Task: estimate the PET-OMat-S (machine-learned potential) result for SrAg4PSb in R3m (-2% biaxial strain in the (0001) plane).
Answer: strain energy per atom 7.759 meV atom⁻¹ and mean in-plane normal stress in the tension-positive convention -2.878 GPa

Task: estimate the BLYP result for ScTaPd2Ge2 in R3m.
Answer: calculated E<sub>gap</sub> 0.60 eV

Q: What does GW (G0W0 from PBEsol) give for rhombohedral ScGaAlInO<sub>6</sub> in R3, rhombohedral?
A: The calculated E<sub>gap</sub> is 5.13 eV.

Task: estimate the DFT-PBEsol result for monoclinic Ga<sub>3</sub>NPAs in Cm, monoclinic ((001) biaxial strain, ε = -1%).
Answer: lattice constant a 12.10 Å, cell length b 3.637 Å, lattice constant c 5.189 Å, calculated density 5.271 g/cm^3, mean NN distance 2.106 Å and shortest center-to-vertex distance in the Ga coordination polyhedron 1.949 Å

Task: estimate the DFT-PBEsol result for Pb2ZrTiO6 in Amm2 (at 5 GPa).
Answer: lattice constant a 3.988 Å, cell length b 7.947 Å, lattice constant c 8.176 Å, calculated density 8.325 g/cm^3, mean NN distance 2.040 Å and shortest center-to-vertex distance in the Zr coordination polyhedron 1.977 Å

Task: estimate the DFT-PBE result for orthorhombic NbWSi<sub>4</sub> in Amm2, orthorhombic.
Answer: mean atomic volume 14.5 Å³/atom

Q: What does PET-MAD-S 1.6 (machine-learned potential) give for rhombohedral Li<sub>2</sub>GeMoSe<sub>6</sub> in R-3, rhombohedral?
A: The lowest zone-center optical phonon frequency (negative if imaginary) is -125.1 cm^-1.

Q: What does TPSS give for monoclinic ordered Ge<sub>0.125</sub>Si<sub>0.875</sub>C in Cm, monoclinic (constrained to the SnSi<sub>7</sub>C<sub>8</sub> lattice) (remark: doubtful)?
A: The CBM effective mass is 0.34 m₀.

Task: estimate the DFT-PBEsol result for orthorhombic WTiN in Pmn2<sub>1</sub>, orthorhombic (constrained to the ZrTiN lattice).
Answer: near-Fermi-level density of states (DOS, window half-width ≈ 0.2 eV) 0.663 states/eV per atom, direction-averaged Drude plasma frequency 3.631 eV and ρ × λ (directional average) 13.42 10⁻¹⁶ Ω m²

Q: What does rev-vdW-DF2 give for trigonal Nb<sub>2</sub>Mo<sub>2</sub>CN<sub>3</sub> in P3m1, trigonal?
A: The calculated E<sub>gap</sub> is 0.00 eV.

Q: What does DFT-PBEsol give for KZn2Ga in No. 216?
A: The near-Fermi-level density of states (DOS, window half-width ≈ 0.2 eV) is 0.435 states/eV per atom and the average electron speed at the Fermi level is 7.749 10⁵ m/s.

Q: What does GFN1-xTB (tight binding) give for a sheet of ZrS2 (-1.5% biaxial strain in its plane)?
A: The strain energy per atom is 5.449 meV atom⁻¹ and the average in-plane stress (tensile positive) is -1.582 N/m.